First-principles data

Within r2SCAN+rVV10, rubidium nickel selenide (RbNi2Se3) (R-3m) is found to have a static ε_r of 14.6.
titanium telluride (Ti3Te4) (P63/m) was studied in GGA-PBEsol, where its density equals 6.12 g/cm^3 and its D(E_F) equals 0.43 per eV per atom.
the Ta-Pt compound TaPt2 (Immm) was studied in r2SCAN meta-GGA, where its electrical resistivity due to phonon scattering at 300 K along the least resistive direction equals 8.06 uOhm cm, its ratio of the resistivity along the least conductive direction to that along the most conductive equals 4.98, its phonon contribution to the resistivity at 77 K (Ziman formula, r2SCAN meta-GGA) equals 2.52 uOhm cm, its temperature coefficient of the phonon-limited resistivity at 300 K in r2SCAN equals 0.351 % per K, its r2SCAN Drude scattering time τ at 300 K equals 9.4 fs and its Drude plasma frequency calculated with r2SCAN equals 6.15 eV.
Ac2GeF2 (P-3m1) was studied in r2SCAN meta-GGA, where its density equals 7.44 g/cm^3, its E_compound − E_competing phases equals 86 meV per atom and its E_coh per atom equals 5.29 eV atom⁻¹.
the Li-Ba-Cd compound Li7BaCd (P4/mmm) was studied in r2SCAN+rVV10, where its density equals 2.17 g/cm^3, its E_compound − E_competing phases equals 52 meV per atom, its E_coh per atom equals 1.68 eV atom⁻¹ and its D(E_F) equals 0.58 per eV per atom.
Within PBE, for the best-conducting or the mean polarisation, the Li-Sr-Al compound Li3Sr2Al (P63/mmc) (wavelength: 300, thickness: 10) is found to have a lowest plasmon energy (best-conducting or mean polarization) of 8.80 eV.
Within r2SCAN+rVV10, KBaGeP2 (Fmmm) is found to have a magnetic moment per atom of 0.00 μB/atom.
Within HSE06 hybrid DFT, PNF2 (Cmc21) is found to have a calculated E_g^dir of 7.62 eV.
Li2Ag (P6/mmm) was studied in r2SCAN meta-GGA, where its magnetic moment per atom equals 0.00 μB/atom.
Within HSE06 hybrid DFT, Cs2GeCl4 (Fmm2) is found to have a calculated energy band gap of 2.77 eV.
Within r2SCAN+rVV10, LiBF4 (Cc) is found to have a magnetic moment per atom of 0.00 μB/atom.
MgZnSi2O6 (C2/c) was studied in r2SCAN, averaged at 300 K, where its average hole effective mass equals 3.36 m_e.
strontium beryllium bromide (SrBe2Br6) (C2/m) was studied in rev-vdW-DF2, where its density equals 3.85 g/cm^3 and its E_compound − E_competing phases equals 40 meV per atom.
sodium hydride (NaH) (Fm-3m) was studied in the Bethe-Salpeter equation (on r2SCAN's bands), where its BSE-calculated electron–hole binding energy of the lowest-lying spin-singlet exciton equals 1.366 eV, its energy of the first bright exciton relative to the lowest singlet exciton equals 0.000 meV, its first bright exciton's total oscillator strength equals 41.52 per nm³, its oscillator strength of the first bright exciton along its strongest polarization direction equals 41.5 per nm³ and its E(S_1) − E(T_1) equals 545.8 meV.
Zn4SI6 (F-43m) was studied in r2SCAN+rVV10, where its calculated energy band gap equals 2.41 eV.
Within r2SCAN meta-GGA, cubic spinel Zn2GeO4 is found to have a magnetic moment per atom of 0.00 μB/atom.